First-principles data

rev-vdW-DF2 run on Al3BAs2P2 in Cm finished: enthalpy of mixing ΔH_mix from the Cm end members Al3BAs4 and Al3BP4 = -6.426 meV/atom